hafnium on the indium site near the interface of a-HfO<sub>2</sub> on a-In<sub>2</sub>O<sub>3</sub> (interface 1, depth 3.0 Å into a-In<sub>2</sub>O<sub>3</sub>, 6 oxygen neighbors) was studied in TASK (remark: one site in one model; shallow levels aren't counted; includes a wider rearrangement of the stack), where its equilibrium trap charge state with E<sub>F</sub> at E<sub>v</sub> of a-In<sub>2</sub>O<sub>3</sub> equals 3 e and its q at E<sub>F</sub> = E<sub>CBM</sub> of amorphous In<sub>2</sub>O<sub>3</sub> equals 1 e.